Simulation summary

* Ge₃Si (101̄0) surface (P6₃mc), slab thickness 6.9 Å, H-passivated: PBE ionization energy 4.6 eV